Crystal	Case	Method	Nearest surface Mo distance from adsorbate C [angstrom]	Nearest surface Mo distance from adsorbate O [angstrom]	C–H bond distance in the adsorbate [angstrom]	C–O bond distance in the adsorbate [angstrom]
HCO adsorbed on Mo(110) with a precoverage of 3.6 PF3 nm⁻²	1.12 nm² cell	rev-vdW-DF2	2.13	2.08	1.10	1.43